| formula | space group | functional | lowest zone-center optical phonon frequency (negative if imaginary) [cm-1] |
|---|---|---|---|
| GaY₂P₃ | P6̄m2, #187 | PET-OMat-S (machine-learned potential) | -41.27 |